| crystal | case | functional | remark | result |
|---|---|---|---|---|
| reaction H2O + SiH2(OH)(SiH2F) → SiH3F + SiH2(OH)2 in aqueous solution | undissociated molecules at 1 mol/L in pure water, no explicit solvent | DLPNO-CCSD(T)/CBS//B3LYP-D4 plus ωB97M-V/SMD solvation | checked against only a few measurements | Gibbs energy of reaction at 25 °C -123.9 kJ/mol |
| SiPh(OMe)3 adsorbed on amorphous SiO2 with 2.1 OSiMe3 and 2.1 OH per nm² | coverage 0.69 per nm², intact | r²SCAN+rVV10 | distant slab atoms move, so it may depend on the cell's size; one small patch, and a learned potential made the glass; the surface is metastable, as it has a lower form | shortest hydrogen bond (O-H···O, from the surface's H to the acceptor) 1.70 Å; largest change in Si-O bond length on adsorption 0.030 Å; largest change in C-O bond length on adsorption 0.017 Å |